Computed values

Formula, Space group, System, Functional, Remark, Result
ZrPd2Si2, Cmc21, "neutral Si vacancy (5-fold site), 30-atom cell", r2SCAN+D3(BJ)-ATM, -, density of states within about 0.4 eV of the Fermi level 0.438 states/eV per atom
rhombohedral Ti₂Zr₂CN₃, "R3m, no. 160", "(11-20) face, 4.7-Å-thick slab", r²SCAN, -, work function 3.09 eV
monoclinic PdGeSe₄, "P2/m, no. 10", "freestanding sheet, 1 layer thick", MS-B86bl, -, electron affinity 4.97 eV
orthorhombic Cr₃CN, "Cmcm, no. 63", -, PBEsol+DMFT, -, largest lasting moment of a d shell in the paramagnet 0.333 μB; largest instantaneous moment of a d shell 1.966 μB; mass enhancement of the quasiparticles 1.393
trigonal intermetallic Ba₂Pt₄InSn, "P-3m1, no. 164", "neutral Sn-on-Pt antisite (next to 3 Pt and 3 Sn), relative to the pure elements, supercell of 32 atoms", HSE06, doubtful: it includes the strain energy of another functional's geometry, defect formation energy 0.85 eV
triclinic Al₂PAs, "P1, no. 1", "neutral vacancy on the P sublattice (site 3 of 4), relative to the pure elements, supercell of 32 atoms", AM05, doubtful: it includes the strain energy of another functional's geometry, defect formation energy 3.87 eV
rhombohedral intermetallic BaPd₂Au, "R-3m, no. 166", "(10-10) face, 4.0-Å-thick slab", PBEsol, -, density of states within about 0.2 eV of the Fermi level 0.495 states/eV per atom
triclinic Ge₂SbAsF₁₀, "P1, no. 1", -, vdW-DF3-opt2, doubtful: the cell and its end members may not have kept one structure, energy of mixing from GeSbF5 and GeAsF5 in the P1 structure 4.542 meV/atom